Calculated properties

Within PET-OMAD-S (machine-learned potential), WMoGe2Si2 (P4/mmm) is found to have an E_f of -0.32 eV atom⁻¹. Within PBEsol, YRh₃P (I4mm, #107) (remark: doubtful: the average over energy may be far from the value at the Fermi level itself, and can even change the other way) is found to have a DOS within ~0.4 eV of EF of 0.627 states/eV per atom. GeSi2 (P2/m) was studied in r2SCAN, where its unit-cell edge length a equals 6.750 Å, its lattice parameter b equals 3.899 Å and its lattice parameter c equals 9.542 Å. L12 Fe₃Ni (Pm3̄m, #221) was studied in rVV10, where its net spin moment equals 1.48 Bohr magnetons per atom. Ta5Mo3 (C2/m) was studied in PET-MAD-S 1.6 (machine-learned potential) (remark: without LO-TO splitting), where its ω_max(Γ) equals 214 cm-1. Within rev-vdW-DF2, Hf₄NbS₁₀ (C2/m, #12) (remark: doubtful: it includes the strain energy of another functional's geometry) is found to have an E_f of -1.67 eV atom⁻¹. HfZrTiSe₆ (Cm, #8) was studied in HSE06+D3, where its calculated density equals 5.932 g/cm^3, its nearest-neighbor distance averaged over all atoms equals 2.603 Å, its unit-cell edge length a equals 14.07 Å, its lattice parameter b equals 3.688 Å, its lattice parameter c equals 8.956 Å and its angle β between the conventional lattice vectors a and c equals 107.6 degrees. Ir₈Al₇Co (I4/mmm, #139) (close dopant pair) was studied in r²SCAN+rVV10 (remark: doubtful), where its E(pair) − E(isolated defects) equals 0.372 eV. BeZnTe2 (Pmc21) was studied in HSE03, where its calculated minimum direct energy gap equals 2.520 eV. the ordered MgSe₀.₅Te₀.₅(110) surface (I4̄2d, #122) (17.5 Å slab) was studied in r2SCAN, where its calculated electronic band gap equals 3.09 eV. the ScAl₅N₆(101̄0) surface (P31m, #157) (9.6 Å slab) was studied in r2SCAN, where its surface energy σ equals 2.38 J m⁻². the BaSiF₆(110) surface (Fm3̄m, #225) (15.1 Å slab) was studied in LDA (remark: doubtful: it includes the strain energy of another functional's geometry), where its surface energy σ equals 0.56 J m⁻². Hf₄Rh₃Zn (I4/mmm, #139) was studied in SevenNet-l3i5 (machine-learned potential) (remark: without LO-TO splitting), where its ω_max(Γ) equals 156 cm-1. A neutral Al antisite on the As site (Al_As) (site 6 of 6) in GaAl₂As₃ (Pm, #6) (supercell size: 24 atoms, reference: pure elements) was studied in PBEsol (remark: doubtful), where its formation energy equals 3.07 eV. IrO₂ (P4₂/mnm, #136) was studied in LAK, where its DOS within ~0.4 eV of EF equals 0.496 states/eV per atom. Within SCAN+rVV10, MnPtS₄ (P2/m, #10) is found to have a hole eff. mass (directional harmonic avg.) of 1.105 mₑ and a largest on-site spin moment of 3.129 μ_B. The (110) surface of Pt2Au (I4/mmm) (9.9 Å film) was studied in PBEsol, where its work function φ equals 5.69 eV. Zr₂V₃Cr (R3̄m, #166) was studied in HSE06, where its DOS within ~0.4 eV of EF equals 0.787 states/eV per atom. Within r²SCAN+D3(BJ), P substituting for Se (next to 3 Pd) in a sheet of PdSnSe3 (1 in 12) is found to have a work function φ of 5.34 eV. Within r2SCAN, Sr substituting for Ba (site 1 of 2) in 6H-BaRuO3 (P63/mmc) (1 in 6) is found to have a unit-cell edge length a of 5.698 Å, a lattice parameter c of 13.94 Å, an average distance from the dopant site to its 12 nearest neighbors of 2.831 Å and a relative change in volume per atom of -1.053 %. A Na-for-Ti substitution (Na_Ti) in ordered Zr₀.₅Ti₀.₅Se₂ (P2/m, #10) (25% Na substitution) was studied in SCAN+rVV10, where its DOS within ~0.4 eV of EF equals 0.410 states/eV per atom. K₅SrNa₂Ag₄As₄ (P1, #1) (far configuration) was studied in HSE06, where its calculated widest band gap in the vicinity of the Fermi level equals 1.305 eV and its calculated gap between the highest occupied and lowest unoccupied levels equals 0.000 eV. Within TM, Si₈CGe₇ (Pm, #6) is found to have a DOS within ~0.4 eV of EF of 0.076 states/eV per atom. Within r²SCAN+rVV10, Co₃CuAl₄ (P4/mmm, #123) is found to have a volume per atom of 11.6 Å³/atom.